Calculated properties

O3-type CrNaS2, neutral missing chromium atom (V_Cr), 28-atom cell, from the pure elements; WC (remark: doubtful: it includes the strain energy of another functional's geometry); formation energy 3.92 eV
Sn2Ge3Si7 (space group P3m1), neutral missing germanium atom (V_Ge) (site 2 of 3), 36-atom cell, from the pure elements; LDA (remark: doubtful: it includes the strain energy of another functional's geometry); formation energy 3.34 eV
Cu2NF (space group P-4m2), neutral missing fluorine atom (V_F), 32-atom cell, from the pure elements; PBE; formation energy 3.23 eV
Zr2CO (space group R-3m), neutral Zr vacancy, 28-atom cell, from the pure elements; PBEsol; formation energy 3.40 eV
Co6WTa (space group P-6m2), neutral tantalum antisite on the cobalt site (Ta_Co) (site 2 of 2), 24-atom cell, from the pure elements; PET-OMat-S (machine-learned potential); formation energy 1.53 eV
FeN (space group I-4m2), neutral missing iron atom (V_Fe), under +2.4% of biaxial strain in the (001) plane, 32-atom cell, Fe-rich; PET-OMat-S (machine-learned potential); formation energy 1.80 eV
HfZrTi2W8 (space group P3m1), neutral Ti vacancy (next to 3 Ti, 12 W and 1 Zr), 36-atom cell, from the pure elements; SevenNet-0 (machine-learned potential); formation energy 4.53 eV
Pd2SrAs2 (space group I4/mmm), neutral arsenic antisite on the palladium site (As_Pd), 25-atom cell, from the pure elements; r2SCAN (remark: doubtful: it includes the strain energy of another functional's geometry); formation energy 1.96 eV
ordered In0.5Al0.5P0.5As0.5 (space group P3m1), neutral missing arsenic atom (V_As) (site 3 of 3), 36-atom cell, from the pure elements; PET-OMat-S (machine-learned potential); formation energy 3.74 eV
Na3Cl2Br (space group P-6m2), neutral copper in an interstitial position (Cu_i), 24-atom cell, from the pure elements; PBE; formation energy 3.46 eV
PdAg3 (space group Pm-3m), neutral missing palladium atom (V_Pd), 32-atom cell, Ag-rich; PET-OMAD-S (machine-learned potential); formation energy 1.02 eV
ordered Ta0.5Nb0.5Co2 (space group F-43m), neutral tantalum antisite on the cobalt site (Ta_Co), 24-atom cell, from the pure elements; PBEsol; formation energy 0.74 eV
ordered TiSi0.625Ge0.375 (space group P2/m), neutral missing germanium atom (V_Ge) (site 1 of 2), 32-atom cell, from the pure elements; PBEsol; formation energy 2.18 eV
ordered BeTe0.25Se0.75 (space group P-43m), neutral interstitial selenium (Se_i), 32-atom cell, from the pure elements; WC (remark: doubtful: it includes the strain energy of another functional's geometry); formation energy 2.42 eV
W4Se5Te3 (space group P1), neutral Se-on-W antisite (site 3 of 4), 24-atom cell, from the pure elements; r2SCAN (remark: doubtful: it includes the strain energy of another functional's geometry); formation energy 3.44 eV
Ge3N4 (space group P31c), neutral N vacancy (site 1 of 4), 28-atom cell, N-rich; PBEsol+D3(BJ) (remark: doubtful: it includes the strain energy of another functional's geometry); formation energy 2.70 eV
ScLaSb (space group I4/mmm), neutral missing antimony atom (V_Sb), 30-atom cell, from the pure elements; r2SCAN (remark: doubtful: it includes the strain energy of another functional's geometry); formation energy 4.47 eV
ordered Sc0.8In0.2N (space group R-3m), neutral indium antisite on the scandium site (In_Sc) (site 2 of 2), 30-atom cell, from the pure elements; LDA (remark: doubtful: it includes the strain energy of another functional's geometry); formation energy 4.55 eV
ordered W0.5Mo0.5GeSi (space group C2/m), neutral tungsten antisite on the molybdenum site (W_Mo), 36-atom cell, from the pure elements; r2SCAN (remark: doubtful: it includes the strain energy of another functional's geometry); formation energy 0.54 eV
Ti2CGe MAX phase (space group P63/mmc), neutral C vacancy, 32-atom cell, from the pure elements; PET-OMAD-S (machine-learned potential); formation energy 3.13 eV
ordered Ga0.5Al0.5P0.375As0.625 (space group Pm), neutral missing gallium atom (V_Ga) (site 4 of 4), 32-atom cell, from the pure elements; MACE-MPA-0 (machine-learned potential); formation energy 3.44 eV
Re2C (space group P63/mmc), neutral interstitial carbon (C_i), 24-atom cell, Re-rich; SevenNet-l3i5 (machine-learned potential); formation energy 2.54 eV
InSb3Te6 (space group Cm), neutral missing tellurium atom (V_Te) (site 5 of 6), 30-atom cell, from the pure elements; PBE+D3(BJ); formation energy 1.59 eV
PdPt3Si4 (space group Pm), neutral missing platinum atom (V_Pt) (site 1 of 3), 32-atom cell, from the pure elements; PET-OMat-S (machine-learned potential); formation energy 1.83 eV